HSE06 run on Ba4CaO5 [I4/m] finished: calculated smallest direct gap = 3.521 eV, hole mass (harmonic mean over directions) = 0.914 m_e
TPSS run on BaSr2CaS4 [Cmmm], -3% (001) biaxial strain finished: calculated smallest direct gap = 2.229 eV